Within r²SCAN+rVV10//rev-vdW-DF2, SiH₃CH₃* dissociation to SiH₂CH₃* + H* on the (10-12) face of Si-terminated NbSi₂ carrying 7.8 CH₃O per nm² (supercell area of 1.53 nm²) (remark: the same calculation in rev-vdW-DF2 missed its lab check on clean surfaces' barriers; the surface itself rearranges; the layer rearranges into a higher form than its reference, and a lower one may exist; the barrier may be far too high, as the top wasn't joined to the reactant; no saddle, as the path falls straight to the products) is found to have a highest energy on the proposed pathway, relative to the vapor-phase reactant of 0.95 eV. AlH₃–N(CH₃)₃ bond cleavage in adsorbed AlH₃(N(CH₃)₃) on Ru(0001) precovered by 13.8 Al/nm², giving AlH₃* + N(CH₃)₃* (supercell area of 1.02 nm²) was studied in optB88-vdW//rev-vdW-DF2 (remark: the same calculation in rev-vdW-DF2 missed its lab check on clean surfaces' barriers; the surface itself rearranges; no saddle, as the path falls straight to the products), where its highest energy on the proposed pathway, relative to the vapor-phase reactant equals -0.65 eV. the surface reaction N₂O_ads → NO_ads + N_ads on Mo(110) with 10.7 × 10¹⁴ cm⁻² of preadsorbed O (supercell area of 1.12 nm²) was studied in optB88-vdW//rev-vdW-DF2 (remark: the same calculation in rev-vdW-DF2 missed its lab check on clean surfaces' barriers; the layer has a lower arrangement that the search missed; the barrier may be far too high, as the path may not begin at the reactant's lowest pose; the layer rearranges into a higher form than its reference, and a lower one may exist; the barrier may be far too high, as the top wasn't joined to the reactant; no saddle, as the path falls straight to the products), where its highest energy on the proposed pathway, relative to the vapor-phase reactant equals -0.99 eV.